Calculated properties

hydroxylated monoclinic HfO2(-111), with 2.3 terminal OH and 2.3 bridging OH per nm², surface Hf atom (bonded to 6 O, and to Cl of the adsorbate; 1.6 Å below the adsorbate-free surface's top heavy atom; one of 2 alike) beside the adsorbed product of the step O-H* + TaCl5 → O-TaCl4* + HCl, coverage 0.76 per nm²
functional: HSE06 ΔSCF on r2SCAN+rVV10 geometries
remark: its lab check passed, but had no case like this; its calibration, in a metal, may not carry over; the product may have lower forms; less sure for a transition metal in a compound
core-level Hf 4f7/2 binding energy (from the vacuum level of the adsorbate-free surface, calibrated to one measured line): 21.56 eV